First-principles data

| formula | case | method | remark | Nb(attacked)–O(leaving) distance [Å] | Nb(attacked)–F(molecule) distance [Å] | F(molecule)–H(transferred) distance [Å] | r(leaving O···transferred H) [Å] |
|---|---|---|---|---|---|---|---|
| Nb2O5 in non-crystalline form | reaction Nb-O + HF → Nb-F + H-O of one molecule with one Nb-O bond, at one 1.79 Å bond picked for a low transition state, with the attacked Nb bonded to 6 O, and the leaving O to 2 Nb at an angle of 144° to the bond, in the product | r2SCAN+rVV10 | a learned potential made the glass; other bonds change too; the molecule falls apart with no barrier; the attacked bond doesn't fully break | 2.06 | 2.24 | 2.70 | 0.97 |